Computed values

[r2SCAN meta-GGA] Y2AuP2O (C2/m) (remark: elastically unstable): elastic constant (C46) = -31.8 GPa
[r²SCAN+rVV10] C20H18CdN2O10 (P-1): elastic constant (C45) = -3.0 GPa, elastic constant (C46) = -2.3 GPa, elastic constant (C56) = 1.9 GPa
[r²SCAN+U] magnesiochromite (magnesium chromite): elastic constant (C11) = 258 GPa, elastic constant (C12) = 152 GPa, elastic constant (C44) = 98.1 GPa
[r²SCAN+rVV10] NaI·2H2O (#2): elastic constant (C11) = 23.9 GPa, elastic constant (C12) = 14.7 GPa, elastic constant (C13) = 13.4 GPa, elastic constant (C22) = 23.3 GPa, elastic constant (C23) = 12.8 GPa, elastic constant (C33) = 25.1 GPa
[r2SCAN meta-GGA] Ca2Ru3RhSi4 (#115): elastic constant (C11) = 255 GPa, elastic constant (C12) = 97.5 GPa, elastic constant (C13) = 76.6 GPa, elastic constant (C33) = 167 GPa, elastic constant (C44) = 68.3 GPa, elastic constant (C66) = 118 GPa
[r2SCAN meta-GGA] Na2AuAs (#63): elastic constant (C11) = 69.6 GPa, elastic constant (C12) = 12.6 GPa, elastic constant (C13) = 5.5 GPa, elastic constant (C22) = 72.8 GPa, elastic constant (C23) = 36.6 GPa, elastic constant (C33) = 58.3 GPa
[r2SCAN meta-GGA] monoclinic strontium metaniobate: elastic constant (C44) = 72.8 GPa, elastic constant (C55) = 63.3 GPa, elastic constant (C66) = 81.0 GPa, elastic constant (C15) = 6.8 GPa, elastic constant (C25) = -6.5 GPa, elastic constant (C35) = -5.8 GPa
[r2SCAN meta-GGA] CaPtBi (#62): elastic constant (C11) = 100 GPa, elastic constant (C12) = 41.5 GPa, elastic constant (C13) = 47.6 GPa, elastic constant (C22) = 133 GPa, elastic constant (C23) = 88.9 GPa, elastic constant (C33) = 133 GPa
[r2SCAN meta-GGA] Hf2V2C3 (#12): elastic constant (C46) = -17.8 GPa
[r2SCAN meta-GGA] Y6CrGe2S14 (#1): elastic constant (C11) = 62.9 GPa, elastic constant (C12) = 56.8 GPa, elastic constant (C13) = 55.7 GPa, elastic constant (C22) = 119 GPa, elastic constant (C23) = 41.4 GPa, elastic constant (C33) = 118 GPa
[r2SCAN meta-GGA] BaSr2PdO5 (#71): elastic constant (C11) = 261 GPa, elastic constant (C12) = 41.3 GPa, elastic constant (C13) = 54.1 GPa, elastic constant (C22) = 196 GPa, elastic constant (C23) = 69.2 GPa, elastic constant (C33) = 221 GPa
[r²SCAN+rVV10] niobium tetratelluride (NbTe4) (#124): elastic constant (C11) = 92.8 GPa, elastic constant (C12) = 23.1 GPa, elastic constant (C13) = 13.5 GPa, elastic constant (C33) = 97.2 GPa, elastic constant (C44) = 14.9 GPa, elastic constant (C66) = 29.0 GPa
[r2SCAN meta-GGA] Nb3Zn3C (#227): elastic constant (C11) = 311 GPa, elastic constant (C12) = 106 GPa, elastic constant (C44) = 125 GPa
[r2SCAN meta-GGA] SnNbO4 (#8): elastic constant (C46) = -4.6 GPa
[r2SCAN meta-GGA] Ta2Co3Ir3 (#47): elastic constant (C44) = 179 GPa, elastic constant (C55) = 186 GPa, elastic constant (C66) = 207 GPa
[r²SCAN+rVV10] Ca7Bi3N2 (#139): elastic constant (C11) = 104 GPa, elastic constant (C12) = 27.5 GPa, elastic constant (C13) = 27.2 GPa, elastic constant (C33) = 102 GPa, elastic constant (C44) = 22.2 GPa, elastic constant (C66) = 43.5 GPa